Cd2BiCl (space group R-3m, rhombohedral)
functional: PW91
density of electronic states g(E) within roughly 0.2 eV on either side of the Fermi level: 0.330 states/eV per atom
mean Fermi speed: 6.835 10⁵ m/s

TiReS4 (space group P-6m2, hexagonal), at p = 6 GPa
functional: r2SCAN+rVV10
density of electronic states g(E) within roughly 0.2 eV on either side of the Fermi level: 0.774 states/eV per atom

PbGa2H2 (space group P-3m1, trigonal)
functional: LAK
density of electronic states g(E) within roughly 0.2 eV on either side of the Fermi level: 0.140 states/eV per atom

TiWTe4 (space group P-6m2, hexagonal)
functional: GGA-PBE
remark: doubtful: the k-mesh, or the interpolation on it, may be too coarse
density of electronic states g(E) within roughly 0.2 eV on either side of the Fermi level: 0.312 states/eV per atom

β-GaTe
functional: DFT-LDA
density of electronic states g(E) within roughly 0.2 eV on either side of the Fermi level: 0.019 states/eV per atom

CoPd2Ni3 (space group Amm2, orthorhombic), under biaxial strain of -1.2% in the (001) plane
functional: vdW-DF-cx
density of electronic states g(E) within roughly 0.2 eV on either side of the Fermi level: 1.378 states/eV per atom
spin polarisation near the Fermi level: -75.92 %
largest single-site spin moment (m_max): 1.843 Bohr magnetons

TaReMoP3 (space group Amm2, orthorhombic)
functional: rVV10
density of electronic states g(E) within roughly 0.2 eV on either side of the Fermi level: 0.448 states/eV per atom

MnWSi2 (space group Amm2, orthorhombic)
functional: revPBE
density of electronic states g(E) within roughly 0.2 eV on either side of the Fermi level: 0.662 states/eV per atom
mean Fermi speed: 2.576 10⁵ m/s